| Crystal | Case | Method | Remark | Log10 of the backward rate constant in s⁻¹ (300 °C, per site at unit coverages) |
|---|---|---|---|---|
| reaction Ni(EtCp)2* → Ni(cyclo[C(CHCH3)CHCHCHCH])(EtCp)* + H* on Ni(111) | - | harmonic transition-state theory on optB88-vdW//rev-vdW-DF2 | the same calculation in rev-vdW-DF2 missed its lab check on barriers; an adsorbate's ring lies on the surface, and has nearly left its metal | -4.4 |
| the reaction BH3* + F* → BH2* + HF* on Rh(111) precovered with 11.9 F per nm² | 1.01 nm² cell | harmonic transition-state theory on RPBE//rev-vdW-DF2 | an adsorbed state may be short-lived; only an estimate, as no saddle converged | -10.5 |
| reaction Ir(EtCp)(cod)* → Ir(cyclo[C(CH2CH2)CHCHCHCH])(cod)* + H* on Ir(100) | cod: 1,5-cyclooctadiene | harmonic transition-state theory on RPBE//rev-vdW-DF2 | an adsorbate's ring lies on the surface, and has nearly left its metal | -9.6 |
| HCO* → CO* + H*, Al/Cu-terminated θ-CuAl2(101) | - | harmonic transition-state theory on r²SCAN+rVV10//rev-vdW-DF2 | the same calculation in rev-vdW-DF2 missed its lab check on barriers | 5.8 |
| SiH2I2* → SiH2I* + I* elementary reaction on Si-terminated IrSi ((011) facet, axes b < a < c) with an Ir precoverage of 19.1 per nm² | slab area 1.57 × 10⁻¹⁴ cm² per cell | harmonic transition-state theory on r²SCAN+rVV10//rev-vdW-DF2 | the same calculation in rev-vdW-DF2 missed its lab check on clean surfaces' barriers; the surface itself rearranges; an adsorbed state may be short-lived; the saddle is mainly another motion than the bond's breaking | -9.0 |
| the reaction Si3H8* → SiH3SiH2* + SiH3* on Si-terminated Mo5Si3(110) | - | harmonic transition-state theory on RPBE//rev-vdW-DF2 | it probably has a faster way to split; only an estimate, as no saddle converged; a reactant or product has no intact minimum | -3.9 |
| the reaction Ru(C6H6)* → Ru(cyclo[CCHCHCHCHCH])* + H* on Al/Ru-terminated RuAl(110) | - | harmonic transition-state theory on rev-vdW-DF2 | this method missed its lab check on barriers; an adsorbate's ring lies on the surface, and has nearly left its metal | 3.4 |
| the reaction Pt(MeCp)* → Pt(cyclo[C(CH2)CHCHCHCH])* + H* on Pt(111) | - | harmonic transition-state theory on optB88-vdW//rev-vdW-DF2 | the same calculation in rev-vdW-DF2 missed its lab check on barriers; an adsorbate's ring lies on the surface, and has nearly left its metal; the barrier may be too low, as DFT didn't follow the whole path | 7.3 |